CdI2-type MnI₂
functional: r²SCAN+rVV10
density-of-states mass of the electrons: 4.58 mₑ
electron mass in the lightest direction: 1.73 mₑ
electron mass in the heaviest direction: 18.87 mₑ
electrons' distance to the next band at their edge: 0.04 eV
density-of-states mass of the holes: 5.15 mₑ
hole mass in the lightest direction: 1.61 mₑ

KTa₂S₄ (potassium tantalum sulfide) (Pmm2)
functional: r²SCAN+rVV10, from the Fermi surface
mean plasma frequency: 2.06 eV